Calculated properties

LDA predicts that orthorhombic AlAsO4 (C2221) (biaxially strained by -1% in the (001) plane) has a harmonic average of the effective mass of holes over crystal directions of 2.574 m_0. rev-vdW-DF2 predicts that monoclinic Tl2TeS4 (C2/m) has a formation energy from the elements of -0.1 eV per atom. GGA-PBEsol gives orthorhombic AgAu2Pb (Cmc21) a mass density of 14.72 g/cm^3, a nearest-neighbor distance averaged over all atoms of 2.834 Å, an a-axis lattice constant of 3.316 Å, a b of 10.90 Å, a cell length c of 8.852 Å and a ⟨d⟩ from the Pb site to its 13 NNs of 3.150 Å. GFN1-xTB (tight binding) predicts that cubic CuAg7 (Fm-3m) (biaxially strained by -1% in the (100) plane) has a volume of 18 Å^3/atom. GGA-PBEsol gives Ni3Se (Cmcm) (on the lattice of Pd3Se) a density of electronic states g(E) within roughly 0.2 eV on either side of the Fermi level of 1.751 states/eV per atom, a spin polarization ratio near the Fermi energy of -10.68 % and a maximum site-projected spin moment of 0.047 μB. HSE gives CdPbMg2O4 (Pmm2) a calculated band gap of 2.2 eV. HSE06+D3 predicts that triclinic C12H12N2Te2 (P-1) (at p = 1.5 GPa) has a conduction-band effective mass of 0.95 m_0. HSE06+D3(BJ) predicts that NbSn2Te6 (C2/m) (remark: doubtful: it includes the strain energy of another functional's geometry) has a formation energy from the elements of -0.2 eV per atom. LDA gives rhombohedral CoAgSn6 (R-3) a volume of 23 Å^3/atom. PET-OMat-S (machine-learned potential) predicts that orthorhombic MoZn2 (Cmcm) has a bulk modulus B of 124 GPa. HSE06+D3(BJ) predicts that monoclinic C16F8I2 (P21/c) (at p = 2 GPa) (remark: doubtful) has a harmonic average of the effective mass of holes over crystal directions of 2.516 m_0. r2SCAN+D3(BJ) predicts that rhombohedral NbMoS2Se2 (R3m) has a mass density of 5.795 g/cm^3, a nearest-neighbor distance averaged over all atoms of 2.478 Å, an a-axis lattice constant of 3.318 Å, a cell length c of 37.06 Å and a ⟨d⟩ from the Nb site to its 6 NNs of 2.516 Å. HSE predicts that monoclinic PbCd3S4 (Pm) has a calculated band gap of 1.7 eV. r2SCAN+rVV10 gives monoclinic C10O10Tc2 (C2/c) a calculated lowest direct bandgap of 3.081 eV. PET-OMat-S (machine-learned potential) predicts that orthorhombic Co5Cu2 (Immm) has a modulus of rigidity (Hill average) of 76.47 GPa, a Young's modulus E in the Hill approximation of 200.7 GPa, an isotropic Poisson ratio (VRH) of 0.312, a longitudinal wave speed c_L in a polycrystal of 5.580 km s⁻¹, an aggregate shear-wave velocity V_S of 2.915 km s⁻¹ and a Debye temperature from elastic constants of 435.0 K. LDA predicts that BSe (F-43m) has a formation energy from the elements of 0.9 eV per atom.